The (010) surface of HgPb2Sn (Cm) (6.8 Å film) was studied in DFT (PBEsol), where its mean nearest-neighbour distance equals 3.013 Å, its separation of the film's two opposite outermost atomic planes equals 4.686 Å and its shortest interatomic contact equals 2.894 Å.
The (11-20) surface plane of GaInAsSb (R3m) (6.6 Å thick layer) was studied in DFT (PBE), where its mean nearest-neighbour distance equals 2.612 Å, its separation of the film's two opposite outermost atomic planes equals 5.248 Å and its shortest interatomic contact equals 2.509 Å.
Within DFT (LDA), the (110) surface plane of Ag (4.2 Å thick layer) is found to have a mean nearest-neighbour distance of 2.736 Å, a separation of the film's two opposite outermost atomic planes of 2.704 Å and a shortest interatomic contact of 2.704 Å.
Within DFT (r2SCAN), the (100) surface of Cd2SeTe (Pmn21) (6.7 Å film) is found to have a mean nearest-neighbour distance of 2.657 Å, a separation of the film's two opposite outermost atomic planes of 5.016 Å and a shortest interatomic contact of 2.580 Å.
Within DFT (r2SCAN), the (010) surface plane of cobalt hafnium zirconium silicide Co4HfZrSi4 (C2/m) (5.5 Å thick layer) is found to have a mean nearest-neighbour distance of 2.314 Å, a separation of the film's two opposite outermost atomic planes of 4.011 Å and a shortest interatomic contact of 2.158 Å.
A two-dimensional crystal of calcium lead iodide CaPb3I8 (P-3m1) (number of layers: 1) was studied in PBE+D3(BJ), where its mean nearest-neighbour distance equals 3.181 Å, its vertical distance between the top and bottom atoms equals 3.827 Å and its lattice parameter a equals 9.073 Å.
The (010) surface of InGaSb2 (Cm) (5.7 Å film) was studied in DFT (PBEsol), where its mean nearest-neighbour distance equals 2.908 Å, its separation of the film's two opposite outermost atomic planes equals 3.558 Å and its shortest interatomic contact equals 2.868 Å.
The (11-20) surface of MgZnO2 (R-3m) (7.5 Å film) was studied in DFT (PBEsol), where its mean nearest-neighbour distance equals 2.037 Å, its separation of the film's two opposite outermost atomic planes equals 5.931 Å and its shortest interatomic contact equals 1.993 Å.